{"formula": "RbYSe2", "sg": "R-3m", "case": "As on Se's site", "xc": "r²SCAN+rVV10", "room-temperature width of the emission band [eV]": 0.36, "defect's Huang-Rhys factor": 20.9}